DFT results

| compound | symmetry | case | experiment | theory | remark | surface energy γ [J/m²] |
|---|---|---|---|---|---|---|
| bismuth monophosphide (BiP) | R3m | (112̄0) face, 12.2 Å slab | - | GGA-PBE | doubtful: it includes the strain energy of another functional's geometry | 0.39 |
| KLaTi2O6 | I-42m | (100) surface, 11.1 Å film | - | GGA-PBEsol | doubtful: it includes the strain energy of another functional's geometry | 0.91 |
| CuPt-ordered In₀.₅Ga₀.₅Sb | - | (112̄0) face, 4.5 Å slab | - | r²SCAN | - | 0.39 |
| ordered CdSe₀.₅Te₀.₅ | P3m1 | (112̄0) face, 6.8 Å slab | - | GGA-PBE | - | 0.20 |
| CoNiAl₂ | Pmc2₁ | (0 1 0) face, 14.8 Å slab | - | revPBE | doubtful: it includes the strain energy of another functional's geometry | 2.08 |
| ordered PtGe₀.₅Si₀.₅ | Pmn2₁ | (1 0 0) face, 5.5 Å slab | - | PET-OMAD-S (machine-learned potential) | - | 1.51 |
| CSi₃ | R3m | (112̄0) face, 10.2 Å slab | - | PET-OMAD-S (machine-learned potential) | - | 0.92 |
| anatase hafnium dioxide | - | (0 0 1) face, 10.6 Å slab | - | MACE-MPA-0 (machine-learned potential) | - | 1.24 |
| GePbCSn | P3m1 | (112̄0) face, 4.0 Å slab | - | LDA | doubtful: it includes the strain energy of another functional's geometry | 0.61 |
| Ta₂NbSi₆ | C222 | (0 0 1) face, 13.2 Å slab | - | PET-OMat-S (machine-learned potential) | - | 2.01 |
| Ta₂Se | P4/nmm | (1 0 0) face, 6.7 Å slab | - | GGA-PBEsol | - | 2.14 |
| PtIr | R3̄m | (112̄0) face, 5.5 Å slab | - | GGA-PBE | doubtful: it includes the strain energy of another functional's geometry | 2.38 |
| ordered Mg₀.₇₅Zn₀.₂₅O | P3m1 | (112̄0) face, 8.0 Å slab | - | LDA | - | 1.50 |
| orthorhombic nickel monosilicide | Pnma | (0 0 1) face, 11.0 Å slab | - | GGA-PBE | doubtful: it includes the strain energy of another functional's geometry | 1.87 |
| WMo2 | I4/mmm | (110) surface, 8.9 Å film | - | SevenNet-l3i5 (machine-learned potential) | - | 2.89 |
| ZrTiSi2 | Pmn21 | (100) surface, 7.4 Å film | - | GGA-PBE | doubtful: it includes the strain energy of another functional's geometry | 1.84 |
| In₂Ga₂AlAs₅ | Imm2 | (1 0 0) face, 8.2 Å slab | - | GGA-PBE | doubtful: it includes the strain energy of another functional's geometry | 0.52 |
| SrCaPCl | P4/mmm | (110) surface, 15.2 Å film | - | MACE-MPA-0+D3(BJ) (machine-learned potential) | - | 0.51 |
| WMo3 | Cmmm | (010) surface, 8.9 Å film | - | SevenNet-0 (machine-learned potential) | - | 2.70 |
| Au₃In₂Sb | C2/m | (0 1 0) face, 10.5 Å slab | - | GGA-PBEsol | - | 0.38 |
| Sr₂TiSnO₆ | I4/m | (1 0 0) face, 11.2 Å slab | - | WC | doubtful: it includes the strain energy of another functional's geometry | 1.20 |
| ordered W₀.₅Mo₀.₅Si₂ | C2/m | (1 0 0) face, 15.6 Å slab | - | PET-MAD-S 1.6 (machine-learned potential) | - | 2.14 |
| arsenopyrite-type cobalt diantimonide | - | (0 0 1) face, 8.8 Å slab | - | GGA-PBE | - | 0.79 |
| alpha-CdSO4 | Pmn21 | (100) surface, 9.9 Å film | - | r2SCAN+D4 | doubtful: it includes the strain energy of another functional's geometry | 0.58 |
| beta-molybdenum digermanide | I4/mmm | (0 0 1) face, 12.3 Å slab | - | PET-OMAD-S (machine-learned potential) | - | 1.62 |
| SnGe₂SeTe₂ | P3m1 | (112̄0) face, 4.2 Å slab | - | GGA-PBE | doubtful: it includes the strain energy of another functional's geometry | 0.22 |
| tetragonal caesium superoxide | - | (1 0 0) face, 8.9 Å slab | - | optB86b-vdW | doubtful: it includes the strain energy of another functional's geometry | 0.31 |
| TiSnO₄ | Cmmm | (0 1 0) face, 13.3 Å slab | - | GGA-PBE | doubtful: it includes the strain energy of another functional's geometry | 0.63 |
| ordered Hf₀.₅Zr₀.₅As₂ | Pmn2₁ | (1 0 0) face, 3.7 Å slab | - | PET-OMat-S (machine-learned potential) | - | 0.81 |
| WZ gallium monoarsenide | - | (101̄0) face, 10.5 Å slab | GaAs (F-43m): surface energy 0.73 J/m² (single crystal, (110) face, indentation bend fracture) | r²SCAN | - | 0.62 |
| CoPt | P2/m | (0 0 1) face, 6.5 Å slab | - | r²SCAN | doubtful: it includes the strain energy of another functional's geometry | 1.78 |
| B2 MgPd | - | (1 1 0) face, 6.8 Å slab | - | EAM (force field) | - | 0.86 |